formula & system & theory & remark & newly formed Si-O bond length in the product [Å] & newly formed H-Si bond length in the product [Å] \\
\hline
dehydrated amorphous SiO$_2$ with 1.4 free OH groups per nm² and strained, exposed Si atoms & reaction SiH4 → SiH3* + H* (opening one of the surface's Si-O bonds), 1.45 nm² periodic slab model & r2SCAN+rVV10 & one patch of a glass that a learned potential made; the slab has a lower form & 1.64 & 1.46 \\